Calculated properties

Within MACE-MPA-0 (machine-learned potential), GaAlAsSb (space group P3m1) (at 1 GPa) is found to have a mean atomic volume of 26 Å^3/atom.
Within PBE, GeSn3O4 (space group P4mm) (at 3 GPa) is found to have a mean atomic volume of 16 Å^3/atom.
Cd3SSeTe (space group P3m1) (+1.5% biaxial strain in the (0001) plane) was studied in LDA, where its mean atomic volume equals 28 Å^3/atom.
MgCu2SnS4 (space group I-4) was studied in CHGNet 0.3.0 (machine-learned potential), where its mean atomic volume equals 21 Å^3/atom.
Within r2SCAN+D4, BaBiO2Cl (space group Cmcm) (+2% (001) biaxial strain) is found to have a mean atomic volume of 22 Å^3/atom.
Within LDA, zinc-blende aluminium phosphide (space group F-43m) is found to have a mean atomic volume of 20 Å^3/atom.
Within LDA, Al4Te2SeS (space group P31m) is found to have a mean atomic volume of 26 Å^3/atom.
TaW4 (space group Fmmm) was studied in PBE, where its mean atomic volume equals 16 Å^3/atom.